First-principles data

We ran HISS on a Si vacancy with added H near the interface of HfO2/SiO2 on Si(001) (3.0 Å into the Si from interface 1, the upper (001) face of Si against SiO2) (remark: one site in one model; a nearby site is lower; a lower state of another sort isn't counted; not checked against measurements) and found that its passivation energy relative to H$_{2}$ molecules (negative if exothermic) with the Fermi level at Si midgap is -1.31 eV. We ran rev-vdW-DF2 on the reaction Al(N(CH3)2)(dmap)* → Al(dmap)* + N(CH3)2* on Al-terminated Ni2Al3(10-11) (dmap: 1-dimethylamino-2-propoxide) (remark: this method puts whole depositions too far uphill) and found that its ΔE of reaction with adsorbates at infinite separation is 0.06 eV. When the etch step (*Ge)GeF3 + HCl(g) → *GeH + GeClF3(g) (HCl breaking the last Ge-Ge back bond; once the site has reacted with 2 HF) on H/Ge(111) at a coverage of one H on every top-layer Ge atom (supercell cross-section 1.25 nm²) is calculated with HSE06-D3(BJ)//r2SCAN+rVV10 (remark: r2SCAN+rVV10 missed its lab check on barriers; its electronic state is in doubt; may include the relief of strain in an etched pit), the reverse barrier height measured from the adsorbed product state is 2.15 eV. We ran transition-state theory on RPBE//r2SCAN+rVV10 on the reaction O-SnCl3* + H2O → O-SnCl2(OH)* + HCl (co-reactant's ligand exchange; following O-H* + SnCl4 → O-SnCl3* + HCl; the grafted Sn is bonded to one O of the surface) on α-cristobalite SiO$_{2}$(101) slab with 4.9 single Si–OH groups per square nanometer of surface (slab area 1.63 nm² per cell) (remark: r2SCAN+rVV10 missed its lab check on barriers) and found that its log10 surface reaction rate constant (s⁻¹, from the adsorbed state, 400 °C) is 6.5. When an O atom (bonded to 2 In and 1 Zn; to 2 In, 1 Ga and 1 Zn without the defect; 3.29 Å from the defect) at interstitial H (charge -1; as a hydroxyl; nearest metals Ga at 2.5 Å, In at 2.6 Å, Zn at 2.6 Å, Zn at 3.0 Å and In at 3.1 Å) in amorphous phase of In-Ga-Zn-O with 3:2:1 cation stoichiometry is calculated with r2SCAN (remark: not checked against measurements; a learned potential made the glass; it may ionize in a larger cell; metals trap two of the electrons, and in HSE06 such forms are almost never as stable as charge +1; includes a lasting rearrangement of the glass; without the cell's charged background, about 0.2 eV higher per unit of positive charge; with the core hole its sign may differ), the initial-state O 1s core-level binding energy shift relative to the O average in the defect-free film is -0.22 eV and the defect-induced initial-state shift in the O 1s binding energy of the same atom is -0.17 eV. When the Zn-Zn pair (Zn$_{Al}$–Zn$_{Al}$) in alpha-Al$_{2}$O$_{3}$ (R$\bar{3}$c, No. 167) (charge 0, spin 1, about Ci symmetry, nucleus: O with 4 Al at 1.87 to 2.01 Å, 2.59 Å from the atom with the most spin, mean of 2 alike) is calculated with r2SCAN on HSE06 geometries (remark: HSE06, which gave the structure, may spread the hole too far; in a test radical the isotropic part was over 25% off the all-electron value), the Fermi contact hyperfine coupling a$_{iso}$ of ¹⁷O is -5.33 MHz and the ¹⁷O anisotropic hfi parameter (A∥ − a)/2 is -5.55 MHz. We ran transition-state theory on HSE06//r2SCAN+rVV10 with r2SCAN+rVV10's prefactor on a single Na adatom on Si(100)-(2×1), with one OH and one H on each dimer, and every OH on the same side of the row (remark: the same calculation in r2SCAN+rVV10 missed its lab check on barriers; may depend on the cell and k-mesh) and found that its rate constant k$_{hop}$(25 °C) per path, easiest direction is 490000 s⁻¹, its rate constant k$_{hop}$(100 °C) per path, easiest direction is 1.2e+07 s⁻¹, its rate constant k$_{hop}$(250 °C) per path, easiest direction is 4.4e+08 s⁻¹ and its rate constant k$_{hop}$(400 °C) per path, easiest direction is 3.3e+09 s⁻¹. We ran HSE06 on r2SCAN geometries on an In atom (bonded to 5 O at 2.07 to 2.25 Å) in amorphous indium-gallium oxide (1:2 In:Ga) (undefected host, quenched structure no. 7) (remark: such values missed their lab check, which had only other elements; a learned potential made the glass) and found that its ¹¹⁵In NMR quadrupolar coupling parameter C_Q is -139 MHz. When the reaction Ir(Me-amd)(CO)2* → Ir(Me-amd)(CO)* + CO* on Ir(111) precovered with 5.6 CO per nm² (1.61 nm² cell, Me-amd: N,N'-dimethylacetamidinate) is calculated with optB88-vdW//rev-vdW-DF2 (remark: the same calculation in rev-vdW-DF2 missed its lab check on clean surfaces' barriers; the barrier may be too high, as the path starts above the reactants' lowest state), the intrinsic activation energy of the surface step, from the adsorbed reactant is 0.27 eV, the transition-state level on the energy profile, with the gas-phase reactant as zero is -2.26 eV and the transition-state destabilization relative to the clean surface, both energies referenced to the gas (positive = less stable) is 0.95 eV. When the reaction in which HF$_{2}$⁻, accompanied by NH$_{4}$⁺, splits the Si–N bond of the silicon nitride model fragment Si(NHSiH$_{3}$)(NH$_{2}$)$_{2}$-NH$_{2}$ in an aqueous medium (3 extra explicit H2O, [preassociated etchant] = 1 M, associative mechanism) is calculated with r2SCAN-D4/SMD//B3LYP-D4 (remark: this method missed its lab check; ωB97M-V's Si-N barriers are far below those from measured etch rates), the activation free energy at 25 °C (largest rise from the reactants or any earlier minimum) is 29.6 kJ mol⁻¹ and the common logarithm of the transition-state theory (TST) rate per bond per second with 1 molar pre-associated etchant at 25 °C is 7.6. We ran r2SCAN+rVV10 on the band of the scissor of NH2 bonded to Hf and Si (3 modes per cell) at the reacting site after the step N-H* + HfCl4 → N-HfCl3* + HCl on (0001)-oriented β-Si$_{3}$N$_{4}$ with 6.0 NH$_{2}$ and 6.0 NH surface species per nm² (supercell cross-section 1.5 nm²) (remark: such values missed their lab check in r2SCAN+rVV10; the product may have lower forms) and found that its harmonic wavenumber of the lowest mode in the band is 1547 cm-1 and its harmonic frequency ω of the band's highest-frequency mode is 1571 cm-1. We ran r2SCAN on the C-Sr pair (C$_{O}$–Sr$_{Hf}$) in HfZrO$_{4}$ (Pc, No. 7) (polar orthorhombic phase, alternating Hf and Zr (001) planes, -1 charge state, 3-fold coordinated O site, C1 symmetry) and found that its C-O bond distance at the defect site is 1.466 Å and its net integrated spin magnetization is 1 μB. When an O atom (of a hydroxyl; neighbours Zn at 1.96 Å (which has 4 O), In at 2.30 Å (6 O), In at 2.30 Å (5 O); H at 0.975 Å; 0.98 Å from the defect) at interstitial H (charge +1; as a hydroxyl; nearest metals In at 2.6 Å, Zn at 2.6 Å, In at 2.7 Å, In at 2.7 Å and In at 3.0 Å) in amorphous indium-zinc oxide (2:1 In:Zn) (convolved with a 1 eV broadening function, energies calibrated on the observed peak of ZnO) is calculated with LAK with a full core hole on r2SCAN geometries (remark: not checked against measurements; a learned potential made the glass; includes a lasting rearrangement of the glass), the O K-edge XAS peak cross-section (1st of 4 peaks) is 1.37 Mb, the O K-edge XAS intensity at the top of peak 2 of 4 (as a cross section) is 0.74 Mb, the σ$_{abs}$ at the 3rd of 4 O K-edge peaks is 0.60 Mb and the σ$_{peak}$ (O K-edge, peak 4 of 4) is 0.44 Mb. When yttrium-doped HfO$_{2}$, antipolar orthorhombic phase (Pbca), 6.25% of cation sites doped, 1.56% of oxygen sites vacant as compensation (-2% biaxial strain relative to the polar phase's (001) plane, lowest-energy orientation for this phase, one Hf$_{30}$Y$_{2}$O$_{63}$ SQS cell) is calculated with LDA (remark: not checked against measurements), the ΔE relative to the polar Pca2_1 film is -38.7 meV per formula unit. We ran r2SCAN on the As-Zn pair (As$_{Ga}$–Zn$_{Ga}$) in ZB GaAs (charge +1, atom: Ga with 4 As at 2.44 to 2.50 Å, 4.1 Å from the defect) and found that its net Bader charge on Ga in the ground state is 0.66 e and its Bader charge difference Δq of Ga (defective minus pristine crystal) is -0.01 e. We ran r2SCAN on an O atom (neighbours Zn at 1.87 Å (which has 3 O), Zn at 1.98 Å (4 O), Zn at 2.04 Å (4 O), Zn at 2.07 Å (5 O); 2.93 Å from the defect) at an O vacancy (charge +2; the missing O was bonded to 2 Ga and 1 Zn; nearest metals Ga at 1.4 Å, Zn at 2.2 Å, Ga at 2.5 Å, Zn at 2.7 Å and Zn at 2.8 Å) in amorphous phase of In-Ga-Zn-O with 2:1:3 cation stoichiometry (remark: not checked against measurements; a learned potential made the glass; includes a lasting rearrangement of the glass; without the cell's charged background, about 0.2 eV higher per unit of positive charge; with the core hole its sign may differ) and found that its initial-state O 1s core-level binding energy shift relative to the O average in the defect-free film is 0.83 eV and its defect-induced initial-state shift in the O 1s binding energy of the same atom is 0.81 eV.